DFT results

formula, space group, method, remark, ω_max(Γ) [cm^-1]
Zr4SiC2P, "P-6m2, No. 187", PET-OMAD-S (machine-learned potential), without LO-TO splitting, 540